First-principles data

compound	space group	system	method	remark	result
orthorhombic CdGa$_{2}$O$_{4}$	Pnma	(001) slab, alt. termination	r²SCAN	-	surface energy 1.22 J/m2
Ag(111)/NaTaO$_{3}$(120)	-	-	r²SCAN+rVV10 with HSE06 band edges	-	electron barrier 0.105 eV
GeO$_{2}$(110) (P4$_{2}$/mnm)/Ba$_{3}$P$_{4}$(010) (Fdd2) interface, lattice match 2	-	-	r²SCAN+rVV10	-	work of separation 1.17 J/m²; shortest distance across 2.50 Å; interface dipole 2.81 eV
1L α-In$_{2}$Se$_{3}$ (octahedral In down)/HfTe$_{2}$ interface	-	-	r²SCAN+rVV10 with HSE06 band edges	this method failed a lab check: a barrier's change between two contacts, against spectra	electron barrier -0.133 eV; hole barrier 1.67 eV
Im-3m Li(111) on Pm-3m Pd3Sn(111)	-	-	r²SCAN+rVV10	-	work of separation 2.14 J/m²; shortest distance across 2.45 Å; contact potential -1.83 eV
CrO$_{2}$(100) (P4$_{2}$/mnm) contact on MgO(100) (Fm$\bar{3}$m)	-	-	r²SCAN+rVV10 with HSE06 band edges	this method failed a lab check: a barrier's change between two metals on one substrate	electron barrier 5.33 eV; hole barrier 1.36 eV
SiGe (Ge fraction 0.25)/SiGe (Ge fraction 0.125) on Si$_{0.75}$Ge$_{0.25}$(001)	-	-	HSE06 with spin–orbit coupling	-	electron barrier from the first layer into the second -0.103 eV; hole barrier from the first layer into the second 0.0801 eV; calculated first layer's gap 1.02 eV; calculated second layer's gap 0.997 eV
1L WSi$_{2}$N$_{4}$/ZrSiTe interface	-	-	r²SCAN+rVV10	-	unrelaxed work of separation 0.283 J/m²; spacing 3.56 Å; work function of the contact 4.86 eV; change of vacuum level on adding the sheet -0.139 eV